Calculated properties

Calculations on indium oxybromide (Pmmn) with r2SCAN+rVV10 yield a D_calc of 5.49 g cm⁻³, a formation energy with respect to competing phases of -2 meV/atom and an E_coh per atom of 3.84 eV atom⁻¹.